| Formula | Space group | System | Functional | Remark | Result |
|---|---|---|---|---|---|
| substitutional Li on the Ta site in amorphous TaC | - | mean over sites | PBEsol on r2SCAN geometries | not checked against measurements; a learned potential made the glass; some hops don't start from their lowest state; only 2 sites gave a value; sites were chosen for an easy hop of the host's atom | binding energy to a neighboring Ta vacancy (positive = attractive) -0.20 eV |
| rutile SnO2(110) fluorinated to 4.7 bridging and 4.7 terminal F atoms nm⁻² | - | surface Sn atom (bonded to 5 O, and to O of the adsorbate; 1.9 Å below the adsorbate-free surface's top heavy atom) beside reacted MoO2Cl2 (turned into Cl2FMoO2 (with F from the slab, on F and Sn)), coverage 0.78 per nm² | PBEsol ΔSCF on r2SCAN+rVV10 geometries | its lab check passed, but had no case like this; its calibration, in a metal, may not carry over; other products may be lower | Sn 3d5/2 BE (vs. E_vac of the adsorbate-free surface, one-point calibration to experiment) 494.12 eV |
| WF6 on GaN(0001) with F:top-Ga = 3:4 | - | coverage 0.95 per nm², intact | r2SCAN+rVV10 | not checked against measurements; the slab has an unscreened polarization field; a bond of the surface opens | E_slab+ads − E_slab − E_ads,free -1.35 eV |
| bixbyite In2O3 | Ia-3 | Ag on In's site, on the In site with 6 O neighbours at a mean 2.18 Å, net spin 1 μB at charge +1 and 0 μB at charge 0, in a metastable form at charge 0 | DD-r2SCAN | a lower electronic state was found; such values missed their lab check | vertical photoluminescence energy for electron capture at charge +1 1.09 eV; vertical excitation energy from the defect level to the CBM, initial charge state 0 2.90 eV |